Calculated properties

compound  system  theory  remark  stable charge state q at E_F = E_V (4H-SiC) [e]  equilibrium charge state at E_F = E_C in 4H-SiC [e]
H interstitial near the nitrided SiO2/4H-SiC interface on the polar (0001) and (000-1) faces  4.9 Å into the 4H-SiC from interface 1, the Si face, (0001), of 4H-SiC against nitrided SiO2, bonded to 1 C + 1 Si at charge +1, bonded to 2 Si at charge -1  HISS  one site in one model; shallow levels aren't counted; its depth differs with its charge  1  -1